Bi<sub>3</sub>SbS<sub>6</sub> [No. 11] by r2SCAN+rVV10 -> highest zone-centre line's slope with pressure -3.21 cm⁻¹ per GPa, highest zone-centre line's Grüneisen parameter -0.34, highest Raman-active line's slope with pressure -2.77 cm⁻¹ per GPa, least Grüneisen parameter of a zone-centre line above 50 cm⁻¹ -0.34, bulk modulus under hydrostatic pressure 32 GPa, highest vibration at Γ, without the longitudinal shift 304 cm⁻¹
Sn<sub>15</sub>Mg<sub>16</sub>AsO<sub>48</sub> [No. 146] by r2SCANh -> theoretical band gap 1.19 eV
GeI2F2 [C2/c] by HSE06 hybrid DFT -> theoretical band gap 3.57 eV
(1 0 0) chalcopyrite CdSiSb<sub>2</sub> surface by r2SCAN+rVV10 -> surface energy 0.67 J/m²
Zn₃NdAs₃ [#40] by r2SCAN meta-GGA -> formation energy -0.68 eV per atom
Au6Zn8Sn [R-3], (12-32) surface by r2SCAN meta-GGA -> surface energy 0.76 J/m²
ordered CdSn<sub>0.5</sub>Si<sub>0.5</sub>P<sub>2</sub> [No. 82] by r2SCAN meta-GGA -> volume 23.3 Å³ per atom
thionyl fluoride [No. 14] by HSE06 hybrid DFT -> theoretical band gap 6.91 eV
Mg11Mn2O13 [Immm] by r2SCAN+U -> theoretical least direct gap 3.49 eV
(1 3 0) LaBa<sub>4</sub>O<sub>5</sub> surface [No. 79] by r2SCAN meta-GGA -> surface energy 0.41 J/m²
CuGeAsTe [No. 31], elements: metals by r2SCAN+rVV10 -> energy of the cheapest swap of two unlike atoms 0.68 eV
PdIn2 [Fm-3m] by r2SCAN meta-GGA -> bulk modulus 90 GPa
AgCd2AlSe4 [I-42m] by r2SCAN+rVV10 -> energy of the cheapest swap of two unlike atoms 0.32 eV
Pd<sub>5</sub>Mn<sub>3</sub> [No. 65] by r2SCAN meta-GGA -> formation energy -0.48 eV per atom
Ti2NbZn [Fm-3m] by r2SCAN meta-GGA -> formation energy -0.05 eV per atom
(1 1 0) HgRb<sub>2</sub>SiSe<sub>4</sub> surface [No. 121] by r2SCAN meta-GGA -> ionization potential 3.42 eV